interstitial oxygen near the interfaces of a HfO2/SiO2 bilayer dielectric on Si(110), 0.7 Å into the amorphous SiO2 from interface 3, the second interface of SiO2 with HfO2, bonded to 1 Hf + 1 O at charge 0, bonded to 3 Hf at charge -2
functional: DFT (r2SCAN)
remark: one site in one model; shallow levels aren't counted; the defect moves or rebonds away from this site; its depth differs with its charge
most stable charge state over the full Si bandgap: -2 e

Si dangling bond (backed by three Si) near the interface of SiO2 on Si(001) under 1.5% biaxial tension, 0.9 Å into the Si from interface 2
functional: hybrid DFT (HSE06)
remark: one site in one model; shallow levels aren't counted
most stable charge state over the full Si bandgap: 0.00 e

oxygen vacancy (V_O) in the vicinity of the HfO2/Si(001) interface, 1.0 Å into the amorphous HfO2 from interface 2, the lower (001) face of Si against HfO2, at a site bonded to 1 Hf + 1 Si
functional: TASK
remark: one site in one model; shallow levels aren't counted
most stable charge state over the full Si bandgap: 0.00 e

a Si dangling bond (backed by three Si) with added H near the interface of Si2N2O on Si(001), 1.0 Å into the Si from interface 2
functional: HISS
remark: one site in one model; shallow levels aren't counted; a lower structure may be missing
most stable charge state over the full Si bandgap: 0.00 e